Crystal & Space group & System & Method & Remark & Result \\
\hline
4H-silicon carbide & P6$_3$mc & Si interstitial (Si$_{i}$), net spin 1 μB at charge +3 and 0 μB at charge +2 & DFT (r2SCAN) & one charge is never the lowest (negative U); such values missed their lab check & 0 K emission peak width (FWHM) for capture of a CBM electron by the +3 charge state 0.38 eV \\
initially bare TiN(100), then modified (N replaced by 2 O: 5.6 per nm²) & - & recoil ejection of O from the surface, kick along the outward normal to the O atom, which has 2 O-Ti bonds to the surface and lies 0.02 Å below the highest atom, 0.71 nm² cell at 0 K & DFT (r2SCAN) & not checked against measurements & ΔE for removal of neutral O to infinity (all atoms frozen) 8.31 eV \\
iron–lanthanum neutral-atom pair in isolation & - & lowest electronic state found, classical scattering by the repulsive part of the potential, Fe striking La at rest, by laboratory energy & scalar-relativistic r²SCAN & not checked against measurements & S$_n$ at 140 eV 226 eV Å²; S$_n$ at 421 eV 453 eV Å²; S$_n$ at 1402 eV 865 eV Å²; S$_n$ at 4206 eV 1380 eV Å² \\
gas-phase reaction AsH2(NiPr2) → AsH3 + iPrN=CMe2 & - & - & CCSD(T)//PBE0-D3(BJ) & not checked against measurements & ΔH‡ (298 K), one step 236.6 kJ mol⁻¹ \\
IGZO & P2/m & vacancy-Ga pair (V$_{O}$–Ga$_{Zn}$), with its cations ordered, on the O site with 2 Ga + 2 Zn neighbours at a mean 1.99 Å, net spin 1 μB at charge +2 and 0 μB at charge +1, in a metastable form at charge +2 & hybrid DFT (HSE06) & one charge is never the lowest (negative U); the pair isn't bound at some charges & mass-weighted lattice relaxation ΔQ between the +2 and +1 charge states 4.77 amu^½ Å; maximum atomic displacement between charge states +2 and +1 0.29 angstrom \\
a-TiO$_2$ with a surface OH coverage of 4.1 per nm² & - & reaction C6H11O* + H* → C6H12O at a full inhibitor layer of 3-hexyne (bound by hexyne + H* → C6H11*; 2.7 per nm²), 1.46 nm² cell & r²SCAN+rVV10 & one patch of a glass that a learned potential made & Bader net atomic charge of the reacting Ti at the saddle point 2.30 e; Bader net atomic charge of the reacting H at the saddle point 0.65 e \\
TaF$_5$ + N$_2$H$_4$ → Ta(NH$_2$NH)F$_4$ + HF (gas-phase protonolysis) & - & - & transition-state theory with Eckart tunneling on PBE0-D3(BJ)//ωB97X-D3(BJ) & the same calculation in ωB97M-V missed its lab check on rates; the pair may be trapped as a complex & log10 of the high-pressure-limit rate constant (cm³ molecule⁻¹ s⁻¹) at 100 °C -16.5; log10 of the high-pressure-limit rate constant (cm³ molecule⁻¹ s⁻¹) at 200 °C -16.1; log10 of the high-pressure-limit rate constant (cm³ molecule⁻¹ s⁻¹) at 300 °C -15.7; log10 of the high-pressure-limit rate constant (cm³ molecule⁻¹ s⁻¹) at 400 °C -15.4 \\
a-Al$_2$O$_3$ with a surface OH coverage of 7.2 per nm² & - & reaction [C6H13S]* + MoCl5 → Cl* + [C6H13S]MoCl4 at a full inhibitor layer of hexanethiol (bound by HexSH + OH* → C6H13S* + H2O; 4.5 per nm²), less one molecule per cell,, 1.11 nm² cell & HSE06-D3(BJ)//r²SCAN+rVV10 & not checked against measurements; a higher saddle may lie on the way; from a constrained structure, not a true saddle; one patch of a glass that a learned potential made; the products lie above the transition state; the slab has a lower form; the top may be a constrained point on the way into the layer & transition-state level, with the zero of energy at the separated reactants -0.82 eV \\